Calculated properties

When Y$_{4}$Co$_{4}$InGa in C2, monoclinic is calculated with DFT-LDA, the computed band-gap energy is 0.00 eV.
We ran HISS on a (001)-oriented surface of Ti$_{6}$Ru$_{5}$Ir in Immm, orthorhombic (t$_{film}$ = 6.5 Å) and found that its computed band-gap energy is 0.00 eV.